Computed values

Task: estimate the PBE0-D3(BJ)//ωB97X-D3(BJ) result for gaseous GeCp(OH) (name: (cyclopentadienyl)(hydroxo)germanium) (remark: not checked against measurements).
Answer: vertical ionization energy 8.67 eV, adiabatic ionization potential with rearrangement of the cation 8.17 eV, electron affinity (adiabatic, anion rearranged) 0.37 eV and vertical electron detachment energy of the rearranged anion 0.90 eV

Task: estimate the ωB97M-V//ωB97X-D3(BJ) result for gaseous Hf(OMe)3(SMe) (name: (methanethiolato)trimethoxohafnium) (remark: not checked against measurements).
Answer: vertical ionization energy 8.46 eV and adiabatic IP 8.01 eV

Task: estimate the B2GP-PLYP-D3(BJ)//ωB97X-D3(BJ) result for gaseous IrCp(C2H4)2 (name: (cyclopentadienyl)bis(ethylene)iridium) (remark: not checked against measurements).
Answer: vertical ionization energy 7.54 eV and adiabatic IP 7.08 eV

Q: What does PBE0-D3(BJ)//ωB97X-D3(BJ) give for gaseous Ta(NEt)Cl3 (name: trichloro(ethylimido)tantalum) (remark: not checked against measurements)?
A: The vertical ionization energy is 9.57 eV, the adiabatic IP is 9.03 eV, the electron affinity at the fixed neutral geometry is 0.74 eV, the electron affinity E(optimized neutral) − E(optimized anion) is 1.09 eV and the vertical detachment energy of the anion is 1.71 eV.

Q: What does r2SCAN-D4//ωB97X-D3(BJ) give for gaseous Al(SiH3)2 (name: bis(silyl)aluminium) (remark: not checked against measurements)?
A: The vertical ionization energy is 7.32 eV, the adiabatic IP is 6.53 eV, the electron affinity at the fixed neutral geometry is 1.11 eV, the electron affinity E(optimized neutral) − E(optimized anion) is 1.71 eV and the vertical detachment energy of the anion is 2.17 eV.

Q: What does B2GP-PLYP-D3(BJ)//ωB97X-D3(BJ) give for gaseous BH2Et (name: ethylborane)?
A: The vertical ionization energy is 11.32 eV and the adiabatic IP is 10.15 eV.

Q: What does CCSD(T)//ωB97X-D3(BJ) give for gaseous ZrH2Cl2 (name: dichlorodihydridozirconium) (remark: not checked against measurements)?
A: The vertical ionization energy is 11.19 eV, the adiabatic ionization potential with rearrangement of the cation is 8.48 eV, the electron affinity at the fixed neutral geometry is 1.04 eV, the electron affinity E(optimized neutral) − E(optimized anion) is 1.38 eV and the vertical detachment energy of the anion is 1.62 eV.

Q: What does CCSD(T)//ωB97X-D3(BJ) give for gaseous ZrHCl (name: chlorohydridozirconium) (remark: not checked against measurements)?
A: The vertical ionization energy is 7.27 eV, the adiabatic IP is 7.02 eV, the electron affinity E(optimized neutral) − E(optimized anion) is 1.22 eV and the vertical detachment energy of the anion is 1.30 eV.